Calculated properties

| Crystal | System | Theory | Remark | Result |
|---|---|---|---|---|
| anatase TiO2:Mg,Ta (1 Mg and 2 Ta at Ti sites, 8-formula-unit cell) | most stable of the configurations tested, unstressed, monoclinic Cm | r2SCAN+rVV10 | not checked against measurements | average bond length at the Ta sites 1.970 angstrom; Ta-site ECoN 5.9; average bond length at the Ti sites 1.948 angstrom; Ti-site ECoN 5.9; average bond length at the Mg sites 2.037 angstrom; Mg-site ECoN 5.8 |
| α-PbO2-structured TiO2 with 2 Mg_Ti and 4 Ta_Ti substitutions in 12 formula units | minimum-energy configuration among those examined, symmetry P1, at zero applied stress | r2SCAN+rVV10 | not checked against measurements; the α-PbO2-type cell's phonons weren't tested | average bond length at the Ta sites 1.967 angstrom; Ta-site ECoN 5.6; average bond length at the Ti sites 1.940 angstrom; Ti-site ECoN 5.4; average bond length at the Mg sites 2.061 angstrom; Mg-site ECoN 5.9 |
| rutile TiO2 with 1 Zn for Ti and 2 Ta for Ti in 8 formula units | lowest arrangement found, stress-free, space group Imm2 | r2SCAN+rVV10 | not checked against measurements | average bond length at the Ta sites 1.975 angstrom; minimum bond length around Ta 1.917 angstrom; Ta-site ECoN 5.9; maximum displacement d_max of Ta from its ideal site 0.06 angstrom; average bond length at the Ti sites 1.956 angstrom; minimum bond length around Ti 1.884 angstrom |
| α-PbO2-structured TiO2 with 1 Ca_Ti and 2 Ta_Ti substitutions in 8 formula units | minimum-energy configuration among those examined, symmetry C2, at zero applied stress | r2SCAN+rVV10 | not checked against measurements; functionals give different forms of the α-PbO2-type cell; the α-PbO2-type cell's phonons weren't tested | average bond length at the Ta sites 1.983 angstrom; Ta-site ECoN 5.8; average bond length at the Ti sites 1.932 angstrom; Ti-site ECoN 5.2; average bond length at the Ca sites 2.248 angstrom; Ca-site ECoN 5.8 |